Simulation summary

DFT-PBE run on GaIn2ScN4 (space group Cmmm, #65), uniaxially strained by +2.25% along [001], zero transverse strain finished: energy relative to the unstrained structure = 4.180 meV atom⁻¹, uniaxial stress (tension positive) = 5.222 GPa
DFT-PBEsol run on Sc2YN3 (space group P4/mmm, #123), (100) biaxial strain, ε = -1.5% finished: energy relative to the unstrained structure = 8.250 meV atom⁻¹, mean in-plane stress (negative in compression) = -6.926 GPa
MACE-MPA-0 (machine-learned potential) run on WTa2HfC4 (space group R3m, #160), (0001) biaxial strain, ε = -3% finished: energy relative to the unstrained structure = 40.84 meV atom⁻¹, mean in-plane stress (negative in compression) = -20.07 GPa
DFT-PBEsol run on Sn4PbSeTe4 (space group I4/mmm, #139), +2% biaxial (001) strain at constant perpendicular cell length finished: energy relative to the unstrained structure = 9.584 meV atom⁻¹, mean in-plane stress (negative in compression) = 2.397 GPa